First-principles data

Q: What does LDA give for the (11-20) surface of ZnSe (space group R3m) (6.0 Å film)?
A: The VBM depth below vacuum is 6.19 eV.
In the lab, ZnSe (F-43m) shows an ionisation energy of 6.76 eV.

Q: What does optB86b-vdW give for a 2D form of PdSeO3 (space group C2/m) (1-layer-thick film)?
A: The VBM depth below vacuum is 4.90 eV.

Task: estimate the EV93 result for a Ga2In2PSb3(11-20) slab (space group P3m1) (d_slab = 4.3 Å).
Answer: VBM depth below vacuum 4.87 eV

Task: estimate the PBEsol result for the (010) surface of AgCdGaTe3 (space group Cm) (6.7 Å film).
Answer: VBM depth below vacuum 5.09 eV

Task: estimate the PBEsol result for a Sr3SiCl2(100) slab (space group Immm) (d_slab = 12.2 Å).
Answer: VBM depth below vacuum 2.34 eV

Q: What does HSE06 give for a selenium atom occupying an iodine lattice site (Se_I) in a sheet of TlCaTeI (1 of 9 replaced) (remark: doubtful)?
A: The VBM depth below vacuum is 6.37 eV.

Q: What does mBEEF give for a film with its surfaces parallel to the (010) planes of Al2BAs3 (slab thickness of about 11 Å, indexed in the ordered cell, As atoms nearest the surface replaced with P)?
A: The VBM depth below vacuum is 5.06 eV.

Task: estimate the LDA result for a 2D form of MoTe2 (molybdenum telluride) (space group P-6m2) (4 ML).
Answer: VBM depth below vacuum 5.07 eV
Measurements on MoTe2 (P63/mmc) find an ionisation energy of 4.9 eV ((0001) face, photoemission).

Task: estimate the SCAN+rVV10 result for a 2D form of ZnAs2F12 (space group P-1) (2 ML).
Answer: VBM depth below vacuum 11.27 eV

Task: estimate the r2SCAN result for an ordered CdSe0.5Te0.5(100) slab (space group Pmn2_1) (d_slab = 4.5 Å).
Answer: VBM depth below vacuum 5.82 eV

Q: What does WC give for the (100) surface of Pb4SSe3 (space group P21/m) (8.6 Å film)?
A: The VBM depth below vacuum is 4.62 eV.

Q: What does HISS give for a sheet of Co2TeO3Cl2 (space group P21/m) (2 layers)?
A: The VBM depth below vacuum is 8.74 eV.

Task: estimate the HSE12 result for the (010) surface of In2Al3PAs4 (space group Cm) (8.2 Å film).
Answer: VBM depth below vacuum 5.90 eV

Task: estimate the rVV10 result for a 2D form of MgMoF6 (magnesium molybdenum fluoride) (space group C2/m) (2 ML).
Answer: VBM depth below vacuum 6.42 eV

Q: What does WC give for a (001) film of Pb3S2Br2 (about 8 Å thick (on the ordered crystal's own axes), with I for the outermost Br)?
A: The VBM depth below vacuum is 5.19 eV.

Q: What does HLE16 give for the (001) surface of LuPO4 (space group I41/a) (8.2 Å film)?
A: The VBM depth below vacuum is 9.02 eV.